Computed values

Crystal & Space group & Method & DOS near E$_F$ (about ±0.4 eV) [states/eV per atom] \\
\hline
La2GaSi3 & C2 & DFT-PBEsol & 0.422 \\